At the r2SCAN-D4//ωB97X-D3(BJ) level, the electron-attachment-induced cleavage of vapor-phase SnCl(OH)2 into neutral Sn(OH)2 and the atomic chlorine anion (remark: not checked against measurements) shows a thermochemical threshold Eth(0 K) of -1.55 eV.
At the HSE06 (partly with r2SCAN force constants) + T-matrix and Boltzmann transport level, interstitial boron in diamond cubic Si [Fd-3m] (charge +1, no free-carrier scattering) (remark: the same calculation in r2SCAN missed its lab check on dopants that give free carriers; from a small supercell, whose images affect the defect strongly) shows a lattice thermal conductivity κL (300 K, 1e17 defects/cm³) of 174 W/mK, a κ_lat(300 K) at a defect concentration of 1×10¹⁸ cm⁻³ of 172 W/mK, a lattice thermal conductivity (LTC) with 1 × 10^19 defects/cm^3 at T = 300 K of 162 W/mK, a κ_latt(300 K) at a defect concentration of 1×10²⁰ cm⁻³ of 120 W/mK and a lattice thermal conductivity (LTC) with 1 × 10^21 defects/cm^3 at T = 300 K of 68.8 W/mK.
According to HSE06 ΔSCF on r2SCAN geometries, an In atom (neighbours O at 2.11, 2.13, 2.14, 2.17 and 2.30 Å; nearest metal Ga at 3.04 Å) in amorphous In-Ga-Zn-O (In:Ga:Zn = 2:2:1) (defect-free, quenched sample 8) (remark: not checked against measurements; a learned potential made the glass) has an In 3d XPS binding energy shift vs. the mean over In atoms in the defect-free film of 0.53 eV.
According to CCSD(T)//ωB97X-D3(BJ), the gas-phase dissociative electron attachment e⁻ + EtCpH → C6H7⁻ (SMILES [CH2]C1=CC=CC1) + CH3 (parent molecule: 1-ethylcyclopentadiene) (remark: not checked against measurements) has a thermochemical threshold Eth(0 K) of 2.42 eV.
At the B2GP-PLYP-D3(BJ)//ωB97X-D3(BJ) level, the gas-phase ion-pair formation e⁻ + GaMe3(PMe3) → GaMe3⁻ + PMe3⁺ + e⁻ (remark: not checked against measurements) shows a thermochemical threshold Eth(0 K) of 8.70 eV.
At the r²SCAN level, a substitutional hydrogen impurity at the germanium site in zinc-blende GeSi [F-43m] shows a no. of unpaired electrons for defect charge +1 of 0.0, a no. of unpaired electrons for defect charge 0 of 1, a no. of unpaired electrons for defect charge -1 of 0.0, a no. of unpaired electrons for defect charge -2 of 1, a local magnetic moment on the H atom in charge state 0, within its PAW sphere of 0.00 Bohr magnetons and a local magnetic moment on the H atom in charge state -2, within its PAW sphere of 0.00 Bohr magnetons.
According to binary-encounter-Bethe (BEB) theory on Hartree-Fock orbitals with an ωB97M-V threshold, gaseous TaMeCl (name: chloro(methyl)tantalum) (remark: not checked against measurements; Hartree-Fock's electronic state may differ from DFT's; a ground state's spin is unsure) has a k_ion (Maxwellian electrons, kBT = 2 eV) of 7.1e-16 m³/s, a k_ion (Maxwellian electrons, kBT = 3 eV) of 4.3e-15 m³/s, a k_ion (Maxwellian electrons, kBT = 5 eV) of 2.2e-14 m³/s and a k_ion (Maxwellian electrons, kBT = 10 eV) of 9.7e-14 m³/s.
According to r²SCAN, a substitutional silicon defect (Si_C) near the SiO2-on-SiC interface (4H polytype, (11-20) plane) (2.0 Å into the 4H-SiC from interface 2, at a site bonded to 4 Si, Fermi level at the VBM of 4H-SiC, against Si and graphite) (remark: one site in one model; includes a wider rearrangement of the stack; not converged with the cell's size; its depth differs with its charge; not checked against measurements) has an E_f (q = +2) of 1.39 eV.
At the ωB97M-V//ωB97X-D3(BJ) level, gaseous HfF(NH3) (name: amminefluorohafnium) (remark: not checked against measurements) shows a VEA of -0.03 eV.
At the r2SCAN+rVV10 level, an unsupported (110) nanosheet of 9 cation layers taken from cubic rock-salt MgO (Fm-3m) (bare) (remark: this method missed its lab check) shows an expansion (+) or contraction (−) of the 1–2 cation layer spacing relative to bulk (numbering starts at the outermost layer, both faces averaged) of -13.3 %, an expansion (+) or contraction (−) of the 2–3 cation layer spacing relative to bulk (numbering starts at the outermost layer, both faces averaged) of 6.4 %, an expansion (+) or contraction (−) of the 3–4 cation layer spacing relative to bulk (numbering starts at the outermost layer, both faces averaged) of -2.2 % and an expansion (+) or contraction (−) of the 4–5 cation layer spacing relative to bulk (numbering starts at the outermost layer, both faces averaged) of 0.6 %.
According to ωB97M-V/SMD//B3LYP-D4, the first transition state in the aqueous cleavage of the Si-Cl bond of SiCl(OH)2-Cl by HF2⁻ (3 further explicit waters, etchant at 1 mol/L, associative path; at this point: Si-F forms) has a Wiberg bond index (WBI) for the Si-Cl bond to the departing group of 0.75, a partial charge on the central Si from IAO population analysis of 1.60 e, a charge of the departing Cl atom in the intrinsic atomic orbital basis of -0.44 e and a Wiberg index of the developing Si···F bond of 0.17.
According to HISS, a substitutional titanium impurity at the hafnium site in monoclinic HfO2 (net spin 1 μB at charge +1 and 0 μB at charge 0) (remark: the host also self-traps holes; from an extrapolated curve; such barriers missed their lab check, and real ones can be far lower) has a classical hole capture barrier at charge 0 from the configuration coordinate diagram of 0.07 eV and a hole capture barrier from Marcus theory (initial charge state 0) of 0.07 eV.